DFT results

hybrid DFT (HSE06) run on Na2MnP2O7 (space group P1, triclinic) finished: maximum absolute local magnetic moment on Mn (atomic-sphere integration) = 4.29 μ_B
hybrid DFT (HSE06) run on RbHg2F8 (space group P-1, triclinic) finished: maximum absolute local magnetic moment on Hg (atomic-sphere integration) = 0.18 μ_B, maximum absolute local magnetic moment on F (atomic-sphere integration) = 0.10 μ_B
hybrid DFT (HSE06) run on AcMn2SnO6 (space group P1) finished: maximum absolute local magnetic moment on Mn (atomic-sphere integration) = 4.11 μ_B
hybrid DFT (HSE06) run on BaCuHgF6 (space group C2) finished: maximum absolute local magnetic moment on Cu (atomic-sphere integration) = 0.81 μ_B
hybrid DFT (HSE06) run on Ba2FeCmO6 (space group Fm-3m, cubic) finished: largest site-projected moment magnitude in the curium atomic spheres = 5.78 μ_B, maximum absolute local magnetic moment on Fe (atomic-sphere integration) = 3.66 μ_B
hybrid DFT (HSE06) run on T′-phase La2CuO4 finished: maximum absolute local magnetic moment on Cu (atomic-sphere integration) = 0.65 μ_B [experiment: La2CuO4 (orthorhombic, Cmce): ordered moment 0.48 μB (for Cu, 11 K, neutron diffraction)]
hybrid DFT (HSE06) run on Cs4Mn2PdF12 (space group I4_1/amd, tetragonal) finished: maximum absolute local magnetic moment on Mn (atomic-sphere integration) = 3.24 μ_B
hybrid DFT (HSE06) run on Ba2CaCuMo2F14 (space group C2/c) finished: maximum absolute local magnetic moment on Mo (atomic-sphere integration) = 1.69 μ_B, maximum absolute local magnetic moment on Cu (atomic-sphere integration) = 0.80 μ_B